Task: estimate the r2SCAN+rVV10 result for orthorhombic K3WO(SH)S3 in Pmn21, No. 31.
Answer: conduction-band effective mass 2.60 m0

Q: What does r2SCAN give for monoclinic HoHP4O12 in P21/c, No. 14?
A: The conduction-band effective mass is 0.55 m0.

Task: estimate the r2SCAN+rVV10 result for C14H12N2O in P-1.
Answer: conduction-band effective mass 5.50 m0

Task: estimate the r2SCAN result for monoclinic CsH2AsO3S in Cm, No. 8.
Answer: conduction-band effective mass 0.60 m0

Q: What does r2SCAN+rVV10 give for Rb2CrTiS4 in Fddd?
A: The conduction-band effective mass is 1.50 m0.

Q: What does r2SCAN+rVV10 give for monoclinic Cs2CuPuBr6 in C2/m, No. 12?
A: The conduction-band effective mass is 13.00 m0.

Task: estimate the r2SCAN+U+rVV10 result for triclinic KAg2VBr6 in P1, No. 1.
Answer: conduction-band effective mass 4.00 m0

Task: estimate the r2SCAN+U result for TlMgUCl6 in P-31c.
Answer: conduction-band effective mass 5.30 m0